crystal, system, theory, remark, density of states at the Fermi level in cation plane 7 [per eV per cation], density of states at the Fermi level in cation plane 8 [per eV per cation]
a shorted capacitor of wurtzite Al0.86Sc0.14N (0001) between V-ended VN(111) electrodes, "8 cation planes thick, ordered alloy with zigzag chains of the rarer cation, rock-salt VN strained to fit the film, abrupt single-domain model, planes counted from the interface that the polarization points away from", r2SCAN+rVV10, not checked against measurements, 0.0059, 0.028